Computed values

| Crystal | Symmetry | System | Method | E$_{surf}$ [J/m^2] |
|---|---|---|---|---|
| Sc$_{11}$GaAl$_{12}$N$_{24}$ | Pm | (12$\bar{1}$)-oriented surface | r²SCAN | 1.80 |